{"formula": "SnAuSc", "sg": "P63/mmc, hexagonal", "xc": "revTPSS", "remark": "doubtful: it includes the strain energy of another functional's geometry", "energy relative to the P-62m structure [meV/atom]": 14.04}
{"formula": "TiIn2Se3", "sg": "P21/m, monoclinic", "xc": "r2SCAN+rVV10", "formation energy [eV per atom]": -0.82}
{"formula": "C4H12Cl2CoN20", "sg": "P4nc, tetragonal", "case": "at a pressure of 8 GPa", "xc": "r²SCAN", "lowest optical phonon at the zone centre (negative if imaginary) [cm⁻¹]": 68.73}
{"formula": "PtIr7", "sg": "Fmm2, orthorhombic", "case": "uniaxial strain ε = +1.5% along [001]", "xc": "DFT-LDA", "density of states within about 0.2 eV of the Fermi level [states/eV per atom]": 1.310}
{"formula": "SnZr4Se6Te4", "sg": "P3m1, trigonal", "xc": "DFT-LDA", "remark": "doubtful: it includes the strain energy of another functional's geometry", "formation energy [eV per atom]": -1.00}
{"formula": "Ga3Au3S3Te2Se", "sg": "Cm, monoclinic", "xc": "vdW-DF3-opt2", "density of states within about 0.4 eV of the Fermi level [states/eV per atom]": 0.259}
{"formula": "SnTa", "sg": "I4/mmm, tetragonal", "xc": "DFT-LDA", "density of states within about 0.2 eV of the Fermi level [states/eV per atom]": 0.795, "mean Fermi velocity [10⁵ m/s]": 3.902}
{"formula": "Ca2BO3F", "sg": "R-3c", "case": "on the lattice of Cd2BO3F", "xc": "HSE06+BSE", "binding energy of the lowest direct exciton [eV]": 1.496, "refractive index at 589 nm with excitons": 1.466}
{"formula": "AlY4S3", "sg": "I4/mmm, tetragonal", "xc": "HSE", "bulk modulus [GPa]": 80}
{"formula": "Zr5PtFe4", "sg": "P4/mmm", "case": "spins ferromagnetic", "xc": "DFT-LDA", "density of states within about 0.4 eV of the Fermi level [states/eV per atom]": 0.846, "largest spin moment on one atom [μB]": 0.000}
{"formula": "CoIrAgAl3", "sg": "I4/mmm", "xc": "r²SCAN", "volume [Å³ per atom]": 13.8}
{"formula": "MnNF", "sg": "Pmn21", "xc": "GGA-PBEsol", "remark": "doubtful: it relaxed to a cell whose proportions differ from the given one's by over 8%", "volume [Å³ per atom]": 9.6}
{"formula": "In3Sc4Ge", "sg": "Pmm2, orthorhombic", "xc": "GGA-PBEsol", "volume [Å³ per atom]": 22.1}
{"formula": "TaWO5", "sg": "C2/c", "xc": "GGA-PBEsol", "remark": "without LO-TO splitting", "highest zone-center phonon [cm⁻¹]": 932}
{"formula": "Ir2Sc4Cd", "sg": "R-3m, rhombohedral", "xc": "r²SCAN", "volume [Å³ per atom]": 19.8}
{"formula": "Sc2SiSe", "sg": "R-3m, rhombohedral", "case": "uniaxial strain ε = -1.5% along [11-20]", "xc": "SevenNet-0 (machine-learned potential)", "energy relative to the unstrained cell [meV/atom]": 0.622, "uniaxial stress, positive in tension [GPa]": -0.632}
{"formula": "Al3Co4Ti2", "sg": "P-3m1, trigonal", "xc": "r²SCAN", "formation energy [eV per atom]": -0.52}
{"formula": "BaKP", "sg": "F-43m, cubic", "case": "+2.4% equibiaxial strain in (110), other strain components zero", "xc": "GGA-PBEsol", "electron effective mass [electron masses]": 0.25}
{"formula": "NbRuCoAl", "sg": "Pmmm", "xc": "HSE", "bulk modulus [GPa]": 198}
{"formula": "Fe3Sr2O5", "sg": "Cmmm, orthorhombic", "xc": "PET-OMat-S (machine-learned potential)", "remark": "without LO-TO splitting", "highest zone-center phonon [cm⁻¹]": 580}
{"formula": "ZnSn3Cd2O6", "sg": "P4mm, tetragonal", "xc": "r2SCAN+rVV10", "hole mass (harmonic mean over directions) [m_e]": 0.575}
{"formula": "Bi2PdBa", "sg": "Cmcm, orthorhombic", "xc": "PET-MAD-S 1.6 (machine-learned potential)", "remark": "without LO-TO splitting", "highest zone-center phonon [cm⁻¹]": 144}
{"formula": "MgAsF5", "sg": "Immm", "xc": "GGA-PBEsol", "remark": "doubtful", "computed band gap [eV]": 2.15}
{"formula": "In3VO6", "sg": "R3, rhombohedral", "case": "ferromagnetic", "xc": "GGA-PBEsol", "remark": "doubtful: the average over energy may be far from the value at the Fermi level itself, and can even change the other way", "density of states within about 0.4 eV of the Fermi level [states/eV per atom]": 0.367}